Calculated properties

## fluorinated monoclinic HfO2(-111) at a coverage of 18.3 F nm⁻², one impact of a neutral 25 eV Ar atom, incident at 30° from the normal, on a line that passes 1.72 Å from F 1.0 Å above the top and 1.09 Å from Hf 0.5 Å below the top, slab at 0 K
PBEsol on r²SCAN geometries results
remark: not checked against measurements; one trajectory, not a mean
lasting energy change (of the relaxed slab and whatever left it, at rest, over the untouched slab and the free projectile): 0.95 eV